First-principles data

At the PBE0-D3(BJ)//ωB97X-D3(BJ) level, the gas-phase dissociative electron attachment e⁻ + iPrCpH → C7H9⁻ (SMILES C[CH]C1=CC=CC1) + CH3 (parent molecule: 1-isopropylcyclopentadiene) (remark: not checked against measurements) shows a 0 K thermochemical threshold energy of 2.28 eV.
At the B2GP-PLYP-D3(BJ)//ωB97X-D3(BJ) level, dissociative electron attachment to gas-phase CrOCl4 yielding CrCl4⁻ + O (remark: not checked against measurements) shows a 0 K thermochemical threshold energy of -1.38 eV.
At the PBE0-D3(BJ)//ωB97X-D3(BJ) level, the electron-induced heterolytic cleavage GeF(OH) → Ge(OH)⁺ + F⁻ in the gas phase (remark: not checked against measurements) shows a 0 K thermochemical threshold energy of 9.22 eV.
At the r2SCAN-D4//ωB97X-D3(BJ) level, the electron-induced heterolytic dissociation Ni(CO)3(NH3) → Ni(CO)3⁻ + NH3⁺ in the gas phase (remark: not checked against measurements) shows a 0 K thermochemical threshold energy of 9.25 eV.
At the CCSD(T)//ωB97X-D3(BJ) level, dissociative electron attachment to gas-phase RuCl(CO)3 yielding Ru(CO)3⁻ + Cl (remark: not checked against measurements) shows a 0 K thermochemical threshold energy of 1.64 eV.
According to ωB97M-V//ωB97X-D3(BJ), the gas-phase dissociative ionization e⁻ + BeI2 → BeI⁺ + I + 2 e⁻ (remark: not checked against measurements) has a 0 K thermochemical threshold energy of 12.13 eV.
According to CCSD(T)//ωB97X-D3(BJ), dissociative electron attachment to gas-phase SiF2BrI yielding Br⁻ and SiF2I (remark: not checked against measurements) has a 0 K thermochemical threshold energy of 0.75 eV.
At the ωB97M-V//ωB97X-D3(BJ) level, dissociative ionization of gaseous Sn(SH)2 by electron impact to give Sn(SH) + SH⁺ + 2 e⁻ (remark: not checked against measurements) shows a 0 K thermochemical threshold energy of 13.46 eV.
According to B2GP-PLYP-D3(BJ)//ωB97X-D3(BJ), the gas-phase dissociative electron attachment e⁻ + PtF2 → PtF + F⁻ (remark: not checked against measurements) has a 0 K thermochemical threshold energy of 1.10 eV.
According to r2SCAN-D4//ωB97X-D3(BJ), e + BH3(AsH3) → AsH3 + BH3+ + 2e (dissociative ionization, gas phase) (remark: not checked against measurements) has a 0 K thermochemical threshold energy of 12.47 eV.
According to r2SCAN-D4//ωB97X-D3(BJ), the gas-phase ion-pair formation e⁻ + InH2 → InH⁺ + H⁻ + e⁻ (remark: not checked against measurements) has a 0 K thermochemical threshold energy of 8.76 eV.
At the B2GP-PLYP-D3(BJ)//ωB97X-D3(BJ) level, the gas-phase ion-pair formation e⁻ + GaCl2(NEtMe) → GaCl(NEtMe)⁺ + Cl⁻ + e⁻ (remark: not checked against measurements) shows a 0 K thermochemical threshold energy of 7.73 eV.
According to ωB97M-V//ωB97X-D3(BJ), the gas-phase dissociative ionization e⁻ + BHEt → BH + C2H5⁺ + 2 e⁻ (remark: not checked against measurements) has a 0 K thermochemical threshold energy of 11.39 eV.
At the ωB97M-V//ωB97X-D3(BJ) level, the gas-phase dissociative ionization e⁻ + BMe2(OtBu) → BMe2 + OtBu⁺ (rearranged) + 2 e⁻ (remark: not checked against measurements) shows a 0 K thermochemical threshold energy of 11.65 eV.
At the PBE0-D3(BJ)//ωB97X-D3(BJ) level, the electron-induced heterolytic cleavage PtCl(CO) → Pt(CO)⁺ + Cl⁻ in the gas phase (remark: not checked against measurements) shows a 0 K thermochemical threshold energy of 8.86 eV.
At the B2GP-PLYP-D3(BJ)//ωB97X-D3(BJ) level, the gas-phase dissociative ionization e⁻ + SiMe2(SH) → SiMe2⁺ + SH + 2 e⁻ (remark: not checked against measurements) shows a 0 K thermochemical threshold energy of 10.53 eV.